formula  symmetry  system  theory  remark  result
KBiTi2Se6  P4/mmm  at the lattice parameters of KBiHf2Se6  GGA-PBE  doubtful  DOS within ~0.2 eV of E_F 0.337 states/eV per atom
PbSnAs2  I-42d  -  GGA-PBE  doubtful  DOS within ~0.2 eV of E_F 0.152 states/eV per atom
TiSnS2Se2  C2/m  uniaxial strain ε = +2% along [010]  DFT-LDA  -  DOS within ~0.2 eV of E_F 0.303 states/eV per atom
Ti3VSi4  Pm  pressure: 10 GPa  GGA-PBEsol  -  DOS within ~0.2 eV of E_F 0.502 states/eV per atom
Ga  Cmce  under biaxial strain of -1.2% in the (001) plane  RPBE  -  DOS within ~0.2 eV of E_F 0.218 states/eV per atom; total energy per atom referenced to zero strain 0.775 meV per atom; mean biaxial stress (tension positive) -0.992 GPa
HfSi2C3  P3m1  -  GGA-PBE  -  DOS within ~0.2 eV of E_F 0.273 states/eV per atom
In4NPAs2  R3m  [0001] axis strained by -4.5%, remaining dimensions unchanged  DFT-LDA  -  DOS within ~0.2 eV of E_F 0.079 states/eV per atom; total energy per atom referenced to zero strain 21.22 meV per atom; uniaxial stress (+ tensile, − compressive) -6.540 GPa
rocksalt SnP  Fm-3m  uniaxial strain ε = +4.5% along [001]  GGA-PBE  -  DOS within ~0.2 eV of E_F 0.354 states/eV per atom; average electron speed at the Fermi level 12.37 10⁵ m/s; total energy per atom referenced to zero strain 16.39 meV per atom; uniaxial stress (+ tensile, − compressive) 5.077 GPa